| Compound | Space group | System | Method | Remark | Result |
|---|---|---|---|---|---|
| ordered Cd0.25Hg0.75S0.25Te0.75 | No. 38 | Zn_Cd, 1 in 4 | DFT (PBEsol) | - | calculated energy gap between occupied and unoccupied states 0.000 eV |
| Sr2HfBiO6 | No. 14 | (0 1 0) face, 11.9 Å film | hybrid DFT (HSE06) | - | calculated minimum direct energy gap 2.869 eV |
| Mg3PdAl3Ge2 | No. 189 | (10-10) face, 11.7 Å film | hybrid DFT (HSE06) | - | work function φ 3.9 eV |
| L12 FePt3 | Pm-3m | Sc substituting for Fe, 1 in 8 | PET-OMat-S (machine-learned potential) | not the ground state | substitution energy E_sub -3.1 eV |
| Ca2RuPt3Si4 | No. 115 | Ru_Pt (q = 0) (5-fold site), 30-atom cell | AM05 | - | density of states within about 0.4 eV of the Fermi energy 0.425 states/eV per atom |
| Ta4CoAl | P4/mcc | (101) surface, 7.8 Å film | hybrid DFT (HSE06) | - | density of states within about 0.2 eV of the Fermi energy 0.651 states/eV per atom |
| ordered Sn0.5Si3.5C | No. 8 | - | GFN1-xTB (tight binding) | - | density of states within about 0.4 eV of the Fermi energy 0.104 states/eV per atom |
| YMoO3 | No. 62 | - | HSE12s | not the ground state | maximum site-projected spin moment 1.976 μB |
| Ta5W6Mo | No. 71 | (0 0 1) face, 20.3 Å film | DFT (LDA) | - | work function φ 4.6 eV |
| Fr2VBr6 | Fm-3m | - | DFT (PBEsol) | - | density of states within about 0.4 eV of the Fermi energy 0.454 states/eV per atom; DOS spin polarization near EF 98.81 %; maximum site-projected spin moment 1.069 μB |
| Co4PdAl5 | No. 123 | (1 0 1) face, 11.0 Å film | DFT (PBEsol) | - | surface energy 2.8 J/m2 |
| CdSnZn2Te4 | No. 82 | (1 0 0) face, 16.3 Å film | hybrid DFT (HSE06) | - | calculated electronic band gap 1.5 eV |
| TiS3 | P21/m | Be substituting for S (site 3 of 3), 1 in 24 | PBEsol+DMFT | - | max. long-lived d moment (PM state) 0.244 μB; largest instantaneous d-shell magnetic moment 1.488 μB |
| ZrGe (zirconium monogermanide) | No. 62 | As_Ge, 1 in 16 | HSEsol | - | density of states within about 0.4 eV of the Fermi energy 0.258 states/eV per atom |
| LaH2Cl | No. 166 | two-dimensional structure, 1 layer | r2SCAN+D3(BJ) | - | VBM depth below vacuum 6.5 eV |
| Ba2Au3InGa4 | P-4m2 | neutral Ga-on-Au antisite (4-fold site), 30-atom cell | r2SCAN+SOC | - | density of states within about 0.4 eV of the Fermi energy 0.445 states/eV per atom |